compound & case & theory & remark & result \\
\hline
α-cristobalite SiO2(101) with 4.9 single silanols per nm² & O atom (in C4H10AlO3; bonded to O and Al; accepting an H bond from O) of the adsorbed product of the step O-AlEt2* + O3 → O-AlEt(OOOEt)* (earlier: AlEt3 monomer binds at O-H and loses Et as C2H6), coverage 0.61 per nm² & r2SCAN+rVV10 & the product may have lower forms & length of the O–O bond 1.45 Å; r(O-Al) 1.78 Å; H···A contact length of the accepted hydrogen bond (D = O) 1.62 Å; vertical distance above the highest heavy atom of the adsorbate-free surface 1.1 Å \\
hydroxylated h-La$_2$O$_3$(0001) with 10.0 OH nm⁻² & surface O atom (bonded to O and 5 La; 3.5 Å below the adsorbate-free surface's top heavy atom) beside reacted F2 (split into 2 × F (on La)), coverage 0.83 per nm² & r2SCAN+rVV10 & one of several forms of this termination; the surface is metastable, as it has a lower form; other products may be lower & length of the O–O bond 1.46 Å; d$_{min}$(O–La) 2.46 Å; longest O–La bond 2.87 Å \\